With N12, we obtain for iridium substituting for rhodium in YRhPdIn (F$\bar{4}$3m, cubic) (1 in every 8 substituted) a density of states within about 0.4 eV of the Fermi energy of 0.609 states/eV per atom. With r²SCAN, we obtain for Ni$_{3}$PdCu$_{2}$Sn$_{2}$ (Pn$\bar{3}$m, cubic) a volume of 13.7 Å^3/atom. Calculations on NbIr4Al5 (P4/mmm) with r²SCAN yield a cell parameter a of 2.961 Å and a unit-cell parameter c of 16.03 Å. With HSE06, we obtain for bromine substituting for oxygen (4-fold site) in T′-phase La$_{2}$CuO$_{4}$ (12.5% Br doping) a density of states within about 0.4 eV of the Fermi energy of 0.170 states/eV per atom. With MACE-MPA-0 (machine-learned potential), we obtain for Ca4Pt3 (R-3m) a bulk modulus B of 57 GPa. With HSE12, we obtain for the (110) surface of Sc$_{3}$MoN$_{4}$ (P2/c, monoclinic) (film 7.9 angstroms in thickness) an ionization potential (IP) of 2.88 eV. Calculations on a neutral indium vacancy (site 1 of 5) in In$_{5}$GaAs$_{6}$ (P3m1, trigonal) (36-site supercell, all Δμ = 0 relative to the elemental phases) with PET-OMAD-S (machine-learned potential) yield a formation enthalpy of 3.08 eV. Calculations on the (11$\bar{2}$0) surface of CoCu$_{2}$Al$_{3}$ (P3m1, trigonal) (film 6.8 angstroms in thickness) with PBEsol yield a vacuum work function of 4.26 eV. Calculations on Ga substituting for Fe in Fe2Al3Si (Fd-3m) (1 in 8) with r²SCAN yield an energy of substitution of 1.47 eV. Calculations on the (111) surface of Pd$_{6}$Zn$_{2}$B (Fm$\bar{3}$m, cubic) (film 9.1 angstroms in thickness) with r²SCAN+D3(BJ)-ATM yield an E$_{surf}$ of 1.63 J m-2. With PBEsol, we obtain for AuGaTe$_{3}$ (P$\bar{1}$, triclinic) a cell parameter a of 6.623 Å, a b lattice parameter of 6.967 Å, a unit-cell parameter c of 7.080 Å, a density of 7.479 g/cm³, a mean NN distance of 2.641 Å and a minimum nearest-neighbour distance of 2.614 Å. With HSE06+BSE, we obtain for CaMgTeSO$_{8}$ (P3m1, trigonal) a binding energy of the lowest zero-momentum exciton of 1.912 eV, a lowest bright exciton energy of 3.594 eV and a n$_{BSE}$(589 nm) of 1.757.